1. La3Au3Sb4 [I-43d]: r²SCAN+rVV10 formation energy per atom -1.09 eV atom⁻¹
2. cubic HfAl2 [Fd-3m], ISPIN = 1: r2SCAN formation energy per atom -0.51 eV atom⁻¹